interstitial H in amorphous In-Si-O with an In/Si atomic ratio of 14/1, site mean | HSE06 (relaxed in HSE06) (remark: a learned potential made the glass; not checked against measurements; the RPA puts such levels lower in energy) | charge transition level ε(+1/-1) below the CBM with the -1 state restricted to the hydride: -1.39 eV
β-Si₃N₄(0001) with respective NH₂ and NH surface densities of 6.0 and 6.0 nm⁻², reaction N-SiH(NMe2)2* + NH2 → N-SiH(NMe2)(NMeCH2)* + NH3 (hydrogen abstraction by a radical; following N-H* + SiH(NMe2)3 → N-SiH(NMe2)2* + HNMe2; the grafted Si is bonded to one NH of the surface), in-plane supercell area of 1.50 nm² | HSE06-D3(BJ)//r²SCAN+rVV10 with a ωB97M-V cluster correction (remark: not checked against measurements; no other adsorption site was searched) | energy change on reactant adsorption (adsorbed minus separated): 0.03 eV
ordered Hf₀.₅Zr₀.₅O₂ [Pc, No. 7], silver at the hafnium position (AgHf), μ_tot(q = -2) = 1 μB, μ_tot(q = -3) = 0 μB | r2SCAN (remark: this method missed its lab check) | charge-state transition level (2-/3-) referenced to the VBM: 2.22 eV | charge-state transition level (2-/3-) under the CBM: 2.25 eV
layer of (001)-oriented m-HfO₂ with an amorphous SiO₂ underlayer, interstitial H (charge -1; 4.1 Å into the amorphous SiO2 from the interface; nearest its centre are H at 0.0 Å, Si at 1.5 Å and O at 2.5 Å) in a stack | PBEsol on HSE06 geometries (remark: atoms' shifts narrowly missed their lab check; one small model of the interface) | defect-induced Si 2p BE shift in the initial-state approximation (one atom, 1.5 Å from the defect center): -0.75 eV | change in O 1s binding energy on introducing the defect (initial-state model, 3-atom average at 2.5 Å from the defect centre): -0.43 eV | defect-induced O 1s BE shift in the initial-state approximation (one atom, 2.6 Å from the defect center): -0.01 eV | defect-induced O 1s BE shift in the initial-state approximation (one atom, 2.9 Å from the defect center): 0.00 eV | defect-induced Si 2p BE shift in the initial-state approximation (one atom, 3.1 Å from the defect center): -0.01 eV | defect-induced O 1s BE shift in the initial-state approximation (one atom, 3.2 Å from the defect center): 0.03 eV
amorphous In2O3, O atom (bonded to 4 In; 3.92 Å from the defect) at an O vacancy holding one H (charge -1; as H on metal; the missing O was bonded to 4 In; nearest metals In at 1.9 Å, In at 2.2 Å, In at 2.4 Å, In at 2.4 Å and In at 3.4 Å) | HSE06 on r²SCAN geometries (remark: such values missed their lab check; a learned potential made the glass; it may ionize in a larger cell; metals trap two of the electrons, and in HSE06 such forms are almost never as stable as charge +1; includes a lasting rearrangement of the glass; the sign means little, as η is near 1) | nuclear quadrupole coupling constant C_Q of ¹⁷O: 2.89 MHz
Ge (germanium) [Fd3̄m, No. 227], Cl_i at the Lomer dislocation, Burgers vector 1/2⟨110⟩, line along ⟨110⟩, glide plane (001), core structure: 5/7 ring, one defect per 16.1 Å of line | dielectric-dependent r²SCAN hybrid on r²SCAN geometries (remark: the same calculation in r2SCAN missed its lab check in Si; an electronic state is unsure; the crystal between the cell's cores is strongly sheared) | binding energy to the dislocation in charge state +1 (positive = attractive): 2.37 eV
splitting of surface-bound SiH₂I₂ into adsorbed SiHI₂ and one hydrogen adatom on the silicon-terminated (101̄2) face of TaSi₂ precovered with 6.5 iodine atoms per square nanometer, in-plane cell area 1.53 nm² | harmonic transition-state theory on optB88-vdW//rev-vdW-DF2 (remark: the same calculation in rev-vdW-DF2 missed its lab check on clean surfaces' barriers; the surface itself rearranges; the layer rearranges into a higher form than its reference, and a lower one may exist; the barrier may be far too high, as the path may not begin at the reactant's lowest pose; the search may have missed a lower arrangement of the layer; a lower path, on which other bonds change too, may exist) | log10 kb (s⁻¹ per site, unit coverages) at 300 °C: 1.0
pristine (110) face of RuAl, ordered monolayer of the amine C18H39N (R-NH2 → RNH2*, R = octadecyl), grafting density 3.99 molecules/nm², 1 per simulation cell | BEEF-vdW on rev-vdW-DF2 geometries (remark: this kind of calculation missed its lab check; r2SCAN+rVV10's magnetism here may be an artefact; such changes were mostly too negative) | overlayer-induced change in work function ΔW: -2.57 eV
bare Rh(111) slab, W atom (bonded to 6 Cl, and to Rh of the surface) of intact adsorbed WCl6, adsorbed at a surface density of 1.01 × 10¹⁴ per cm² | PBEsol ΔSCF on r²SCAN+rVV10 geometries (remark: not checked against measurements; at best metastable, as a reacted form is lower; less sure for a transition metal in a compound) | XPS chemical shift of W 4f7/2 vs. W bonded to 6 Cl in WCl₆(g) (adsorbate-free surface work function added): -4.91 eV
a-InGaZnO (In:Ga:Zn = 2:1:2), O atom (bonded to 1 In and 2 Ga; 3.55 Å from the defect) at an O vacancy (charge +2; the missing O was bonded to 1 In, 1 Ga and 2 Zn; nearest metals Ga at 2.1 Å, Zn at 2.4 Å, In at 2.6 Å, Zn at 2.8 Å and In at 3.1 Å) | r2SCAN (remark: not checked against measurements; a learned potential made the glass; includes a lasting rearrangement of the glass; without the cell's charged background, about 0.2 eV higher per unit of positive charge; with the core hole its sign may differ) | initial-state contribution to the O 1s binding energy shift from the average over O atoms in the defect-free film: 0.51 eV | initial-state O 1s core-level binding energy shift relative to the same atom in the defect-free structure: 0.63 eV
θ-TaN(0001), with a full layer of NH in the places of the next N, Cl atom (in Cl3Ta; bonded to Ta; accepting an H bond from N; Cl-Ta 2.39 Å; one of 2 alike) of the adsorbed product of the step N-TaCl4* + H → N-TaCl3* + HCl (earlier: TaCl5 binds at N-H and loses Cl as HCl), coverage 1.12 per nm² | r²SCAN ΔSCF on r²SCAN+rVV10 geometries (remark: its lab check passed, but had no case like this; an idealized termination; the program warned about the relaxation's electronic state; the slab is probably too thin, so it may be 0.4 eV off; the product may have lower forms) | Cl 2p3/2 core-level binding energy (CLBE, Fermi-level reference, aligned to one measured peak): 197.94 eV
InP (indium phosphide), potassium at the indium position (KIn), defect charge -2, K relaxes away from the ideal site | r²SCAN + T-matrix (remark: not checked against measurements; the defect's scattering is probably a little low; a charged defect's resonance can depend on the cell's size) | f_res,min from the phonon scattering phase shifts, sharp or broad resonance: 1.4 THz
yttrium aluminum garnet (YAG), lithium at the yttrium position (LiY) | r²SCAN with HSE06 band edges + a polaron self-interaction correction (remark: the host's gap may be too narrow) | charge-state transition level (1-/2-) referenced to the VBM: 2.23 eV | charge-state transition level (1-/2-) under the CBM: 4.02 eV
O transport along the coincidence interface of Ir(111) with TaN(0001) of WC type, N-terminated, surface cell ratio 16:13, misorientation 13.9°, ε1 = 2.7% and ε2 = 2.7% in TaN | PBEsol (remark: the same calculation in r2SCAN missed its lab check; an idealized interface; metastable, as the host can rebuild around the defect; some host atoms leave their sites in the lowest form) | barrier to interstitial diffusion of O along [1̄01]: 1.84 eV | barrier to interstitial diffusion of O along [12̄1]: 1.84 eV
bare monoclinic ZrO2(-111), reaction ZnEt2 → ZnEt* + Et* (dissociative adsorption), 1.33 nm² cell | RPBE//r²SCAN+rVV10 (remark: not checked against measurements) | energy change on reactant adsorption (adsorbed minus separated): 0.53 eV | reaction energy ΔE (separated reactants → product): 0.84 eV | ΔEr (separated reactants → product) at the best site found: 0.66 eV
RuSi (ruthenium monosilicide) [Pm3̄m, No. 221], fully relaxed (110)[001] shear deformation | RPBE (remark: past the first instability in r2SCAN) | true shear stress at a shear strain of 14%: 10.7 GPa | true shear stress at a shear strain of 17.5%: 12.5 GPa | true shear stress at a shear strain of 21%: 13.6 GPa | true shear stress at a shear strain of 24.5%: 14.2 GPa | true shear stress at a shear strain of 28%: 14.4 GPa | true shear stress at a shear strain of 31.5%: 14.4 GPa
the aqueous equilibrium [TiO(H2O)5]²⁺ + C6H6O ⇌ [Ti(C6H5O)(OH)(H2O)4]²⁺ + H2O, ligand, in any protonation state: phenolate | r²SCAN-D4/SMD//B3LYP-D4 with 12 explicit outer waters (remark: not checked against measurements, and ωB97M-V/SMD's mean absolute error on binding constants is 2.5 log units) | log K at 25 °C: 5.0
aqueous Si-O scission with F⁻ as the etching species (Si(OSiH₃)(OH)₂-OSiH₃ cluster for SiO₂), microsolvated by 6 extra waters, 1 mol/L etchant, associative route | ωB97M-V/SMD//B3LYP-D4 (remark: this method missed its lab check) | activation free energy at 25 °C (largest rise from the reactants or any earlier minimum): 58.9 kJ/mol | log10 of the Eyring rate constant per bond (s⁻¹) at 25 °C and 1 M etchant: 2.5 | common logarithm of the per-bond second-order rate constant k2 in L mol⁻¹ s⁻¹ (Eyring theory, 25 °C, infinite dilution): 2.5
clean m-WO₃(001), etch step Cl2(g) → Cl (on 1 O) + Cl (on 1 W) (Cl2 breaking its Cl-Cl bond), surface area of 1.08 nm² per cell | RPBE//r²SCAN+rVV10 (remark: not checked against measurements) | activation barrier relative to the adsorbed state: 1.70 eV | transition-state energy relative to the separated reactants: 1.95 eV | activation energy of the reverse reaction: 0.27 eV | max_(i<j) (Ej − Ei) along the reaction path: 1.95 eV
gas-phase dissociation TeMe(NHtBu) → TeMe + NHtBu | r²SCAN-D4//ωB97X-D3(BJ) (remark: not checked against measurements) | BDE(0 K): 1.84 eV
m-hafnium oxide, hydrogen-silicon pair (Hᵢ–Si_Hf), μ_tot(q = 0) = 1 μB, μ_tot(q = -1) = 0 μB | HISS (remark: one charge is never the lowest (negative U); one vibration describes it poorly; the host also self-traps holes; from an extrapolated curve; such barriers missed their lab check, and real ones can be far lower) | ΔEb for hole capture, q = -1 (classical, from potential energy curves along the configuration coordinate): 0.04 eV
AlN (aluminum nitride), zirconium-calcium pair (ZrAl–CaAl), charge +1, spin 1/2, about C1 symmetry, nucleus: N with 4 Al at 1.85 to 1.90 Å, 2.76 Å from the atom with the most spin | DD-PBE0 on HSE06 geometries | ¹⁴N isotropic hyperfine coupling constant: 4.30 MHz | axial part b of the ¹⁴N hyperfine interaction (A∥ = a_iso + 2b): 3.86 MHz | e²Qq/h (¹⁴N): -0.07 MHz | N↑ − N↓ in the atom's Voronoi cell: 0.067 electrons
InGaZnO₄ (space group R3m) doped with 1.4×10²¹ cm⁻³ As on 11.1% of the Zn sites, crystal with Ga and Zn on separate layers, periodic array of neutral dopants, at the pristine r2SCAN lattice, dopant site point group 1, spin-orbit coupling not included | HSE06 on r²SCAN geometries (remark: not checked against measurements; another form is close in energy, and other methods may prefer it) | doping-induced shift of the lowest level of the split conduction band edge: -2.036 eV | spectral weight of the lowest level of the split conduction band edge: 15 % | ΔE of the second-lowest split CBM level (doped minus undoped): 0.081 eV | spectral weight of the first excited sublevel of the split conduction band minimum (CBM): 82 %
interstitial O near the interface of SiO2 on Si0.75Ge0.25(001) strained to Si, 0.1 Å into the Si0.75Ge0.25 from interface 1, bonded to 2 Si at charge 0, bonded to 2 Si at charge -2 | HSE06 (remark: one site in one model; shallow levels aren't counted) | equilibrium defect charge state across the full band gap of Si₀.₇₅Ge₀.₂₅: 0.00 e
α-quartz silica, cadmium at the silicon position (CdSi), charge +1, spin 3/2, about C1 symmetry, nucleus: Si with 4 O at 1.59 to 1.67 Å, 4.01 Å from the atom with the most spin | r²SCAN on HSE06 geometries (remark: a lower, rearranged state exists) | N↑ − N↓ in the atom's Voronoi cell: -0.007 electrons
MoN (molybdenum mononitride) [Pnma, No. 62], Ir solute, chemical potentials bounded by the elemental phases or spontaneous vacancy formation, competing compounds not considered | PBEsol on r²SCAN geometries (remark: not checked against measurements; the perfect host can distort, which makes this less sure; this route is in doubt) | Q_int (equilibrium, Mo-rich, from the most stable site): 7.28 eV | Q_int (equilibrium, N-rich, from the most stable site): 8.36 eV
GaAs (gallium arsenide), vacancy-beryllium pair (VGa–BeGa), M_tot = 3 μ_B at q = -1, M_tot = 2 μ_B at q = -2, metastable state at q = -1 | DD-r²SCAN (remark: the spin is unsure; the pair isn't bound at some charges; from an extrapolated curve; such values missed their lab check) | reorganization energy in charge state -1, from the optimized geometry of charge state -2: 0.14 eV | Huang–Rhys factor for lattice relaxation after the charge-state change -2 → -1, evaluated in charge state -1: 12
amorphous In-Ga-Zn oxide (In:Ga:Zn = 2:1:3), In atom (neighbours O at 2.12, 2.17, 2.18 and 2.29 Å; H at 1.82 Å; nearest metal Zn at 2.99 Å; 1.82 Å from the defect) at an O vacancy holding two H (charge 0; as two H on metals; the missing O was bonded to 3 In and 1 Zn; nearest metals In at 2.0 Å, Zn at 2.3 Å, In at 2.5 Å, In at 2.5 Å and Zn at 2.6 Å) | HSE06 on r²SCAN geometries (remark: such values missed their lab check, which had only other elements; a learned potential made the glass) | nuclear quadrupole interaction constant C_Q(¹¹⁵In): 223 MHz | EFG asymmetry parameter η: 0.85
Os2Al3 [I4/mmm], free-standing 0.22 nm thick (110) film, 1 atomic layer | PBEsol on rescaled r²SCAN geometries (remark: not checked against measurements) | excess energy with respect to bulk at 0 K: 1.880 eV/atom | excess energy per unit nominal surface area at 0 K: 2.42 J/m2
BN [F-43m], Be on B's site next to Be on B's site, charge -1, spin 1/2, about C2v symmetry, nucleus: Be with 4 N at 1.63 to 1.69 Å, part of the defect, 1.69 Å from the atom with the most spin, mean of 2 alike | DD-PBE0 on HSE06 geometries | ⁹Be isotropic hyperfine interaction constant a: 3.20 MHz | ⁹Be anisotropic hyperfine parameter b (A∥ = a + 2b): -1.59 MHz | quadrupole interaction constant eQV_zz/h for ⁹Be: 0.76 MHz | N↑ − N↓ in the atom's Voronoi cell: 0.026 electrons
bare Pt(111), ordered monolayer of C6H6O (R-OH → RO* + ½ H2, R = phenyl), 5 molecules per nm², 2 per cell | optB88-vdW on rev-vdW-DF2 geometries (remark: not checked against measurements; noisy by about 0.05 eV) | bare-substrate work function: 6.00 eV
reaction IrCp(CO)2* → Ir(cyclo[CCHCHCHCH])(CO)2* + H* on Ir(111) precovered with 5.6 NH per nm², in-plane cell area 1.61 nm² | harmonic transition-state theory on rev-vdW-DF2 (remark: this method missed its lab check on clean surfaces' barriers; the layer rearranges into a lower form than its reference; the layer has a lower arrangement that the search missed; counts from the reactant's rearranged layer; the top may be too high, as its layer is in a higher form than the reactant's; the search may have missed a lower arrangement of the layer; may be too fast, as any rise to the separated fragments isn't counted) | log10(kf/s⁻¹) at 200 °C: -0.5 | log10(kf/s⁻¹) at 300 °C: 1.8 | log10(kf/s⁻¹) at 400 °C: 3.5